Simulation summary

Task: estimate the RPBE ΔSCF on r2SCAN+rVV10 geometries result for a Fe atom (bonded to 5 C) of gaseous pentacarbonyliron (Fe(CO)5) (one molecule in free space) (remark: its calibration, in a metal, may not carry over; less sure for a transition metal in a compound).
Answer: Fe 2p3/2 BE (vs. E$_{vac}$, one-point calibration to experiment) 715.94 eV